We ran HISS on In_Si near the a-SiO2/a-InGaZnO4 interface (d = 5.8 Å from interface 2 into a-SiO2, local coordination 4 × O) (remark: one site in one model; involves a charge at which the stack's own anions bond to each other; not converged with the cell's size; the same calculation in HSE06 missed its lab check) and found that its transition level above valence band of amorphous InGaZnO4 (+2/+1) is 1.92 eV and its transition level above valence band of amorphous InGaZnO4 (+1/-1) is 1.96 eV.